Calculated properties

At the RPBE//rev-vdW-DF2 level, the surface reaction Al(CH₃)F* → Al(CH₃)* + F* on RhAl (110), Al/Rh-terminated, carrying 6.9 Al(CH₃) per nm² beforehand (surface cell area 1.01 nm²) (remark: the saddle has no imaginary mode on a rigid slab; the surface itself rearranges; the layer rearranges into a higher form than its reference, and a lower one may exist) shows a ΔΔE_TS (covered − clean, each vs. gas phase) of 2.84 eV.
At the HSE06-D3(BJ)//r2SCAN+rVV10 level, the reaction O-H* + O-W(NtBu)2(NMe2)* → (O)2W(NtBu)2* + HNMe2 (later ligand exchange; following O-H* + W(NtBu)2(NMe2)2 → O-W(NtBu)2(NMe2)* + HNMe2; the grafted W is bonded to one O and two OH of the surface) on (0001) surface of α-Al₂O₃, hydroxylated with 15.3 bridging OH per nm² (1.37 nm² supercell) (remark: other bonds change too) shows a calculated gap between the highest occupied and lowest unoccupied levels of the reacted thin slab (surface states included, any gaseous product removed) of 3.54 eV, a slab HOMO energy vs. vacuum after reaction (any gas-phase product removed) of -5.20 eV and a vacuum-aligned lowest empty level of the slab after reaction and purge of any gaseous product of -1.66 eV.
At the DFT (PBEsol) level, the band of the Ga-O stretch of O bonded to Ga and W (one mode per cell) at the reacting site before the step O-H* + O-WF5* → (O)2WF4* + HF (earlier: WF6 binds at O-H and loses F as HF) on amorphous InGaZnO4 with 6.9 OH per nm² (1.2 nm² cell) (remark: such values missed their lab check in r2SCAN+rVV10; one small patch, and a learned potential made the glass; less sure, as it couples to atoms that were held) shows a band position (harmonic approximation) of 444 cm⁻¹.
At the ωB97M-V//ωB97X-D3(BJ) level, gaseous TePhCl (name: chloro(phenyl)tellurium) shows a Te 5p contribution to the orbital from which the electron is removed in vertical ionisation of 85 %, a Cl 3p contribution to the orbital from which the electron is removed in vertical ionisation of 12 % and an rms radius of the orbital vacated by ionization without geometry relaxation of 1.7 Å.
According to LAK on r2SCAN geometries, an H atom (neighbours Ga at 1.53 Å (which has 3 O); nearest O at 2.33 and 2.36 Å) at an O vacancy holding one H (charge 0; as H on metal; the missing O was bonded to 2 In and 2 Ga; nearest metals Ga at 2.0 Å, In at 2.1 Å, Ga at 2.2 Å, In at 2.2 Å and Zn at 3.4 Å) in non-crystalline In–Ga–Zn oxide with [In]:[Ga]:[Zn] = 2:3:1 (remark: a learned potential made the glass; it may ionize in a larger cell; this form is never the stable one in HSE06) has a site-projected s spin magnetisation (PAW sphere) of 0.016 electrons.
According to rev-vdW-DF2, the SiH₃CH₃* → CH₃* + SiH₃* step on Si-terminated NiSi₂(111) already holding 5.2 CH₂CHCH₂* per nm² (surface cell area 1.15 nm²) (remark: the layer has a lower arrangement that the search missed; the barrier may be too high, as the path starts above the reactants' lowest state; the layer rearranges into a higher form than its reference, and a lower one may exist; the search may have missed a lower arrangement of the layer) has a r(C···Si) of the scissile bond in the transition structure of 2.23 Å, an abs(ν_imag) at the TS, rigid slab of 520 cm⁻¹, a net Bader charge of the adsorbate at the transition state of -0.12 e and a change in forward activation energy on including zero-point energy of -0.02 eV.
At the PBEsol ΔSCF on r2SCAN+rVV10 geometries level, a C atom (bonded to 3 H and In; C-In 2.19 Å) of intact adsorbed InMe3 on bare monoclinic ZrO2(-111) (coverage 0.75 per nm²) (remark: not checked against measurements) shows a C 1s CLS (ref.: C bonded to 3 H and In in InMe3 gas) of -0.86 eV.
According to ωB97X-D3(BJ), the encounter complex in the gas-phase protolytic reaction of SiCl(CH₃)₂(OH) with H₂O yielding SiCl(CH₃)(OH)₂ and CH₄ (spin-zero state) has a Si–C distance (bond broken in the reaction) of 1.85 Å, a Si-C MBO (bond broken on reaction) of 1.15, a H–O distance (bond broken in the reaction) of 0.97 Å, a H-O MBO (bond broken on reaction) of 0.98, a r(Si–O) for the bond made in the reaction of 3.46 Å and a Mayer bond order for the silicon–oxygen bond established in the course of the reaction of 0.00.
According to HSE06 ΔSCF on r2SCAN+rVV10 geometries, an N atom (in C8H24N4Ta; bonded to 2 C and Ta; one of 3 alike) of reacted Ta(NMe2)5 (split into C6H18N3Ta (on Si) and 2 × C2H6N (on Si)) on Si(100)-p(2×2) (clean, buckled dimers) (0.85 nm⁻² coverage) (remark: not checked against measurements; other products may be lower) has a ΔBE(N 1s) referenced to N with 2 C neighbors and one Ta neighbor in gaseous Ta(NMe2)5, 5-atom average of 1.44 eV.
According to DFT (LDA), polar orthorhombic (Pca21) HfO2 with Y on 6.25% of the cation sites, Gd on 6.25% of the cation sites and compensating vacancies on 3.12% of the O sites (stress-free, one quasi-random Hf28Y2Gd2O62 cell, uniform polarization reversal with the polar and spacer layers swapping roles) (remark: not checked against measurements) has a polarization reversal barrier of 44.6 meV per formula unit, an energy of the switched state referenced to the as-built state, dopants staying on the same sites of 42.0 meV per formula unit and a Ps = ΔP/2 along the c axis of 43.5 μC/cm2.
At the DD-r2SCAN level, lanthanum-site cobalt in hexagonal lanthanum sesquioxide [P3̄m1, No. 164] (spin magnetic moments of 5 and 4 μB in charge states +1 and 0, respectively) (remark: such values missed their lab check) shows an E_rel (q = +1, from the q = 0 geometry) of 1.11 eV, a dimensionless Huang–Rhys coupling constant S for the defect relaxing in charge state +1 from its charge 0 geometry of 28, an effective mode energy in charge state +1, one-dimensional +1/0 configuration coordinate of 34 meV, an E_rel (q = 0, from the q = +1 geometry) of 1.16 eV, a dimensionless Huang–Rhys coupling constant S for the defect relaxing in charge state 0 from its charge +1 geometry of 31 and an effective mode energy in charge state 0, one-dimensional +1/0 configuration coordinate of 33 meV.
According to DFT (r2SCAN), Co on B's site in HfB2 [P6/mmm] (remark: not checked against measurements; may not be converged with the cell's size) has a solution energy of Co relative to bulk Co and bulk B of 2.84 eV.
According to DD-r2SCAN, Ge on Y's site next to N on O's site in cubic Y2O3 [Ia-3] (in its lowest form at each charge) (remark: not checked against measurements) has a relaxation volume in charge state -2 with the Fermi level at the valence band maximum of 11.2 Å^3, a relaxation volume at charge -2, Fermi level at the bottom of the conduction band of 1.9 Å^3, a lower bound over defect orientations of the formation energy change per unit tensile biaxial strain in the (001) plane, charge -2, Fermi level at VBM of -121 meV/%, a maximum dE_f/dε over defect orientations for biaxial tensile strain in the (001) plane, q = -2, EF at the VBM of -98 meV/%, a rate of change of the formation energy with uniaxial-stress tensile strain along [110], q = -2, Fermi energy at the valence band edge, lowest value over orientations of -71 meV/% and a maximum strain derivative of the defect formation energy over orientations, uniaxial tension along [110], charge state -2, Fermi level at the VBM of -9 meV/%.
At the HSE06 ΔSCF on r2SCAN+rVV10 geometries level, a C atom (in C2H5; bonded to 2 H and C, and to Zn of the surface) of reacted GaEt3 (split into C4H10Ga (on O) and C2H5 (on Zn)) on hydroxyl-terminated wurtzite ZnO(0001) with bridging OH at a surface density of 5.6 nm⁻² (0.92 nm⁻² coverage) (remark: not checked against measurements; the slab has an unscreened polarization field; other products may be lower) shows a core-level C 1s binding-energy shift relative to C bonded to 2 H, C and Ga in gaseous GaEt3 of -3.34 eV.
At the r2SCAN+rVV10 level, a vacuum-separated HfO₂ (111) slab containing 6 cation planes and constructed from the non-centrosymmetric orthorhombic structure (space group Pca2_1) (P along c, 1 × (+OH⁻ positive face, +H⁺ negative face), 2 La-for-Hf substitution and 1 V_O per 45 Å² surface cell, dopants in the inner middle layers) (remark: not checked against measurements) shows a solution energy E_sol of La from hexagonal La₂O₃, with release of monoclinic HfO₂ of 0.501 eV per La.
At the r2SCAN on r2SCAN+rVV10 geometries level, the reaction Al-N + NH3 → Al-NH2 + H-N of one molecule with one Al-N bond in Al₃O₃N in non-crystalline form (at one 1.88 Å bond picked for a low transition state and for a low product, with the attacked Al bonded to 4 O and 1 N, and the leaving N to 4 Al at angles of 89°, 109° and 110° to the bond) (remark: barely checked against measurements; a learned potential made the glass; other bonds change too; probably about 0.2 eV too low, to judge by coupled cluster on molecules; the search is unsure in glasses with a metal; includes the molecule's move from another atom, where it may react more easily; the attacked bond doesn't fully break) shows a barrier height from the molecule's lowest-energy configuration adjacent to the bond of 0.86 eV.
According to DFT (PBEsol), Ti/Ag(100), single adatom at a close-packed step (remark: the same calculation in r2SCAN+rVV10 missed its lab check on metal adatoms; the adatom is metastable, as it's lower once it enters or rearranges the surface) has an Ead at the lower side of the step edge (isolated-atom reference, negative = stable) of -3.938 eV.
At the rev-vdW-DF2 level, an ordered monolayer of the phosphonic acid C11H25O4P (R-PO(OH)2 → RPO3H* + ½ H2, R = 11-hydroxyundecyl) on pristine Pt(111) (surface density 5 molecules per nm², 1 in each cell) (remark: this kind of calculation missed its lab check; such changes were mostly too negative; includes a rearrangement of the surface) shows an overlayer-induced change in work function ΔW of -1.96 eV.
At the rev-vdW-DF2 level, the reaction 1/2 [CoCl2]2(g) + 5/3 SiH3N(CH3)2(g) → CoSi(s) + 2/3 SiCl3N(CH3)2(g) + CH3NCH2(g) + 3 H2(g) (remark: this method missed its lab check, putting depositions too far uphill) shows an E_elec(products) − E_elec(reactants) of -2.43 eV, a reaction free energy at 200 °C with each gas at 1 bar of -3.81 eV, a reaction free energy at 300 °C with each gas at 1 bar of -4.04 eV and a reaction free energy at 400 °C with each gas at 1 bar of -4.28 eV.
According to RPBE//r2SCAN+rVV10, the removal of one surface atom as PBr3(g) on InP(110) slab, initially bare, with Br surface coverage of 10.9 atoms per square nanometre (1.47 nm² surface cell) (remark: not checked against measurements; a rebuilt layer, which a real surface needn't reach; an upper bound) has a lowest removal energy found among the sites, with any ligands supplied by the surface of 1.36 eV.
According to DFT (r2SCAN), Hf₀.₅Zr₀.₅O₂ in the polar orthorhombic phase (space group Pca2_1, No. 29) with uncompensated V_O on 3.12% of O sites ((001) layer biaxially strained by -2%, one Hf₁₆Zr₁₆O₆₂ quasirandom cell, no configurational averaging) (remark: not checked against measurements) has an a lattice parameter of 5.156 Å, a unit-cell parameter b of 4.951 Å and a lattice constant c of 5.130 Å.
At the HISS level, a Ge dangling bond (backed by three O) with added OH near the interface of nitrided GeO2 on Ge(001) (5.1 Å into the a-GeO₂ from interface 1) (remark: one site in one model; the site was built around H, so may be tight; a lower structure may be missing; not checked against measurements) shows an E_pass with O₂ and H₂ molecules, EF at midgap of Ge, negative means exothermic of -4.34 eV and a defect passivation energy with H₂O as the reactant and 1/2 H₂ as the byproduct (Fermi energy at the center of the germanium bandgap, negative if exothermic) of -1.58 eV.
According to hybrid DFT (HSE06), the silicon-fluorine pair (Si_Ge–Fᵢ) in germanium (at the measured lattice, charge +1, C1 symmetry, local vibrational mode: the 2nd highest of 4, an asymmetric Ge-Si-Ge stretch) has a vibrational wavenumber in the harmonic approximation using a cell with 64 sites and a single k point of 422 cm⁻¹.
According to DD-PBE0 on HSE06 geometries, Sc on Ga's site next to a vacancy of Ga in wurtzite GaN [P63mc] (charge -2, spin 1/2, about C1 symmetry, nucleus: Ga with 4 N at 1.92 to 1.96 Å, 1.92 Å from the atom with the most spin, the higher in isotropic coupling's size of 2 such) (remark: the isotropic part lacks core polarization) has an isotropic hyperfine parameter a(⁶⁹Ga) of -98.6 MHz and a dipolar hyperfine coupling T(⁶⁹Ga) (A∥ = A_iso + 2T) of 0.98 MHz.
According to ωB97M-V/SMD//B3LYP-D4 with 12 explicit outer waters and a learned potential's vibrations, the aqueous conversion of [Ga(CH2N5)(CH3N5)(OH)2(H2O)] (trigonal bipyramidal, singlet, ligand bound by 2 ring N, protonated at ring N) to [Ga(CH2N5)(CH3N5)(OH)2(H2O)2] (octahedral, singlet, ligand bound by 2 ring N, protonated at ring N) (balanced by liquid water; ligand, in any protonation state: 5-aminotetrazolate) (remark: not checked against measurements; unsure by about 10 kJ/mol) has a ΔG⦵ at 25 °C of 6.0 kJ/mol.
At the DFT (r2SCAN) level, B trapped at a vacancy in Zr [P63/mmc] (B next to 6 Zr, including the vacancy's formation, B taken from α-rhombohedral B) (remark: not checked against measurements; a site further from the vacancy may bind it more) shows a solution energy without ZPE correction of 1.69 eV.
According to r2SCAN ΔSCF, an In atom (with a share of the trapped electrons; neighbours O at 2.15, 2.17 and 2.41 Å; nearest metal Zn at 2.99 Å; 1.99 Å from the defect) at an O vacancy holding one H (charge -1; as H on metal; the missing O was bonded to 1 In and 3 Zn; nearest metals Zn at 1.7 Å, Zn at 1.9 Å, In at 2.0 Å, Zn at 2.1 Å and Zn at 3.3 Å) in amorphous In-Ga-Zn oxide (In:Ga:Zn = 3:1:2) (remark: not checked against measurements; a learned potential made the glass; it may ionize in a larger cell; metals trap two of the electrons, and in HSE06 such forms are almost never as stable as charge +1; without the cell's charged background, about 0.2 eV higher per unit of positive charge) has an EB(In 3d) − ⟨EB(In 3d, defect-free film)⟩ of -0.67 eV.
According to DFT (r2SCAN), an O atom (of a hydroxyl; neighbours Ga at 1.91 Å (which has 4 O), Zn at 2.08 Å (4 O), Zn at 2.18 Å (5 O); H at 0.971 Å; 0.97 Å from the defect) at interstitial H (charge -1; as a hydroxyl; nearest metals Ga at 2.4 Å, Zn at 2.6 Å, Zn at 2.7 Å, Zn at 2.8 Å and Zn at 2.8 Å) in gallium zinc oxide (amorphous, 1 Ga per 5 Zn) (remark: such values missed their lab check; a learned potential made the glass; metals trap two of the electrons, and in HSE06 such forms are almost never as stable as charge +1; includes a lasting rearrangement of the glass) has a ¹⁷O C_Q of -6.58 MHz and a ηQ of 0.74.
At the r2SCAN on HSE06 geometries level, La on Hf's site next to interstitial H in HfO2 [Pca21] (charge +1, spin 1/2, about C1 symmetry, nucleus: Hf with 7 O at 2.02 to 2.24 Å, 2.11 Å from the atom with the most spin) (remark: a lower, rearranged state exists; the electron may be partly the host's own; the isotropic part lacks core polarization) shows an isotropic hyperfine coupling constant of ¹⁷⁷Hf of -21.6 MHz and a ¹⁷⁷Hf anisotropic hyperfine parameter b (A∥ = a + 2b) of -0.87 MHz.
At the PBE0-D3(BJ)/SMD//B3LYP-D4 level, Si-Si scission by HF(aq) (Si model cluster: Si(SiH₃)(OH)₂-SiH₃) (associative pathway, 6 additional explicit waters, etchant concentration 1 mol/L) (remark: this method missed its lab check; no saddle was found, so a constrained structure stands in for it) shows a free energy of the Si–Si cleavage transition state TS2 at 25 °C relative to the reactants at infinite separation of 69.2 kJ/mol.
According to r2SCAN+rVV10, perovskite (SrTiO₃)_8 containing 4 substitutional Ca at Sr positions (disorder represented by one quasirandom cell (P1), (111) film with both in-plane strains at +2%) (remark: not checked against measurements; the perovskite cell's tilts and polarity may come from its cation order) has a total-energy difference (strained minus stress-free cell) of 53.7 meV per formula unit.
At the PBEsol on HSE06 geometries level, Ga on Al's site next to Hf on Al's site in wurtzite AlN [P63mc] (charge 0, spin 1/2, about C1 symmetry, nucleus: Al with 4 N at 1.87 to 1.90 Å, 5.34 Å from the atom with the most spin) shows an aluminum-27 nuclear quadrupole coupling eQV_zz/h of 2.15 MHz and a Voronoi spin population of the atom of 0.009 electrons.